Compound & System & Functional & Remark & Maximum guest harmonic frequency in the frozen-host approximation [cm⁻¹] & 2nd highest guest harmonic frequency in the frozen-host approximation [cm⁻¹] \\
\hline
low-density amorphous SiO2 & one Ne atom, at the transition state in the bottleneck of one simulation cell, centered 2.95 Å from the nearest atom of the unperturbed glass, shortest contact Ne···O 2.96 Å & r2SCAN+rVV10 & the glass is a bond-switching model; the top is approximate, as no saddle converged & 50 & 30 \\